- ordered Zr0.5Ti0.5AgGe2 (space group P4mm): r2SCAN meta-GGA bulk modulus 115 GPa